## PaHI6 (space group No. 12)
r²SCAN+rVV10 shifted to the HSE06 gap results
refractive index at long wavelengths: 2.20
electronic permittivity: 4.85
refractive index at 589 nm: 2.39
birefringence at long wavelengths: 0.308
birefringence at 589 nm: 0.403
onset of direct absorption at 1 per μm: 2.46 eV

## NaBi(SeO4)2 (space group No. 12)
r²SCAN shifted to the HSE06 gap results
refractive index at long wavelengths: 1.81
electronic permittivity: 3.28
refractive index at 589 nm: 1.85
birefringence at long wavelengths: 0.045
birefringence at 589 nm: 0.046
Abbe number: 30

## Sr2NdBiO6 (space group P21/c)
r²SCAN shifted to the HSE06 gap results
refractive index at long wavelengths: 1.99
electronic permittivity: 3.96
refractive index at 589 nm: 2.05
birefringence at long wavelengths: 0.017
birefringence at 589 nm: 0.018
Abbe number: 24

## Ca2Ru3O8 (space group C2/m)
r²SCAN shifted to the HSE06 gap results
refractive index at long wavelengths: 2.54
electronic permittivity: 6.46
refractive index at 589 nm: 4.18
birefringence at long wavelengths: 0.607
birefringence at 589 nm: 3.697
onset of direct absorption at 1 per μm: 1.86 eV

## Ag2PdCr2S6 (space group C2/m)
r²SCAN shifted to the HSE06 gap results
refractive index at long wavelengths: 3.08
electronic permittivity: 9.46
refractive index at 589 nm: 3.71
birefringence at long wavelengths: 0.265
birefringence at 589 nm: 0.542
onset of direct absorption at 1 per μm: 1.73 eV

## NaHgRhF6 (space group No. 163)
r²SCAN shifted to the HSE06 gap results
refractive index at long wavelengths: 1.70
electronic permittivity: 2.90
refractive index at 589 nm: 1.75
birefringence at long wavelengths: 0.016
birefringence at 589 nm: 0.014
Abbe number: 18

## La2S3 (space group R-3c)
r²SCAN+rVV10 shifted to the HSE06 gap results
refractive index at long wavelengths: 2.33
electronic permittivity: 5.41
refractive index at 589 nm: 2.45
birefringence at long wavelengths: 0.049
birefringence at 589 nm: 0.055
Abbe number: 14
experiment: La2S3 (phase not stated): refractive index = 2.85 (at 589 nm, only one index listed); La2S3 (γ, Th3P4-defect structure, I-43d): electronic permittivity = 7

## Rb2PdCl3F (space group No. 38)
r²SCAN+rVV10 shifted to the HSE06 gap results
refractive index at long wavelengths: 1.70
electronic permittivity: 2.88
refractive index at 589 nm: 1.73
birefringence at long wavelengths: 0.197
birefringence at 589 nm: 0.227
Abbe number: 28

## Cs2Eu(CO3)2 (space group No. 166)
r²SCAN shifted to the HSE06 gap results
refractive index at long wavelengths: 1.66
electronic permittivity: 2.76
refractive index at 589 nm: 1.69
birefringence at long wavelengths: 0.125
birefringence at 589 nm: 0.131
Abbe number: 24

## InCrMo2O8 (space group No. 164)
r²SCAN+U shifted to the HSE06 gap results
refractive index at long wavelengths: 2.09
electronic permittivity: 4.35
refractive index at 589 nm: 2.17
birefringence at long wavelengths: 0.020
birefringence at 589 nm: 0.043
Abbe number: 17

## CaAgZn2F8 (space group No. 119)
r²SCAN shifted to the HSE06 gap results
refractive index at long wavelengths: 1.63
electronic permittivity: 2.66
refractive index at 589 nm: 1.75
birefringence at long wavelengths: 0.159
birefringence at 589 nm: 0.255
onset of direct absorption at 1 per μm: 2.63 eV

## (O2)ZrF5 (space group Cmmm)
r²SCAN+rVV10 shifted to the HSE06 gap results
refractive index at long wavelengths: 2.18
electronic permittivity: 4.73
birefringence at long wavelengths: 1.181
birefringence at 589 nm: 0.232
onset of direct absorption at 1 per μm: 1.21 eV
calculated onset above band gap: 0.11 eV

## MgHg2S3 (space group Cmc21)
r²SCAN+rVV10 shifted to the HSE06 gap results
refractive index at long wavelengths: 2.45
electronic permittivity: 6.02
refractive index at 589 nm: 2.72
birefringence at long wavelengths: 0.010
birefringence at 589 nm: 0.067
onset of direct absorption at 1 per μm: 1.78 eV

## C13H9Cu2IN4 (space group No. 11)
r²SCAN+rVV10 shifted to the HSE06 gap results
refractive index at long wavelengths: 2.08
electronic permittivity: 4.31
refractive index at 589 nm: 2.23
birefringence at long wavelengths: 0.536
birefringence at 589 nm: 0.649
onset of direct absorption at 1 per μm: 2.58 eV

## RbLiBeF4 (space group No. 173)
r²SCAN shifted to the HSE06 gap results
refractive index at long wavelengths: 1.35
electronic permittivity: 1.83
refractive index at 589 nm: 1.36
birefringence at long wavelengths: 0.000
birefringence at 589 nm: 0.000
Abbe number: 120

## Ba2ScPaS6 (space group No. 14)
r²SCAN+rVV10 shifted to the HSE06 gap results
refractive index at long wavelengths: 2.47
electronic permittivity: 6.10
refractive index at 589 nm: 2.66
birefringence at long wavelengths: 0.008
birefringence at 589 nm: 0.011
Abbe number: 8.8

## Ti2ON2 (space group No. 1)
r²SCAN shifted to the HSE06 gap results
refractive index at long wavelengths: 3.00
electronic permittivity: 8.97
refractive index at 589 nm: 3.32
birefringence at long wavelengths: 0.043
birefringence at 589 nm: 0.058
onset of direct absorption at 1 per μm: 2.62 eV

## Cs2Mg(SO4)2·6H2O (space group No. 14)
r²SCAN shifted to the HSE06 gap results
refractive index at long wavelengths: 1.51
electronic permittivity: 2.27
refractive index at 589 nm: 1.52
birefringence at long wavelengths: 0.010
birefringence at 589 nm: 0.010
Abbe number: 82
experiment: refractive index = 1.4916 (at 589 nm, greatest principal value, 298 K)

## Bi2W3O10(TeO3)2 (space group No. 15)
r²SCAN shifted to the HSE06 gap results
refractive index at long wavelengths: 2.27
electronic permittivity: 5.13
refractive index at 589 nm: 2.35
birefringence at long wavelengths: 0.070
birefringence at 589 nm: 0.083
Abbe number: 20

## Ag2Ti4O9 (space group No. 12)
r²SCAN shifted to the HSE06 gap results
refractive index at long wavelengths: 2.22
electronic permittivity: 4.94
refractive index at 589 nm: 2.31
birefringence at long wavelengths: 0.083
birefringence at 589 nm: 0.095
Abbe number: 19

## C8H4N4O2Pb (space group No. 20)
r²SCAN+rVV10 shifted to the HSE06 gap results
refractive index at long wavelengths: 1.88
electronic permittivity: 3.53
refractive index at 589 nm: 1.94
birefringence at long wavelengths: 0.299
birefringence at 589 nm: 0.347
Abbe number: 21

## CaAg2GeSe4 (space group No. 23)
r²SCAN+rVV10 shifted to the HSE06 gap results
refractive index at long wavelengths: 2.74
electronic permittivity: 7.51
refractive index at 589 nm: 3.07
birefringence at long wavelengths: 0.262
birefringence at 589 nm: 0.420
onset of direct absorption at 1 per μm: 1.89 eV

## InGaSnF6 (space group No. 156)
r²SCAN+rVV10 shifted to the HSE06 gap results
refractive index at long wavelengths: 1.80
electronic permittivity: 3.23
refractive index at 589 nm: 1.85
birefringence at long wavelengths: 0.046
birefringence at 589 nm: 0.055
Abbe number: 19

## Ag2MgMnO4 (space group No. 10)
r²SCAN+U shifted to the HSE06 gap results
refractive index at long wavelengths: 2.56
electronic permittivity: 6.57
refractive index at 589 nm: 2.92
birefringence at long wavelengths: 0.112
birefringence at 589 nm: 0.206
onset of direct absorption at 1 per μm: 2.25 eV